DFT results

When HfZrSe2Te2 (P2/m) is calculated with r2SCAN+D3(BJ), the shortest Te nearest-neighbour distance is 2.876 Å and the maximum distance from Te to its first-shell neighbors is 2.895 Å.
We ran DFT (r2SCAN) on ZrTa4N5 (No. 187) (on the lattice of Ta4NbN5) and found that its density of states N(E) averaged over approximately E_F ± 0.2 eV is 0.197 states/eV per atom.
When Ta2La2O9 (No. 12) is calculated with DFT-PBE (remark: doubtful), the density of states N(E) averaged over approximately E_F ± 0.4 eV is 0.116 states/eV per atom.
When MoTi (No. 65) (-2.4% uniaxial strain along [010]) is calculated with DFT-PBE, the maximum distance from Mo to its first-shell neighbors is 3.201 Å and the average transverse strain is 0.931 %.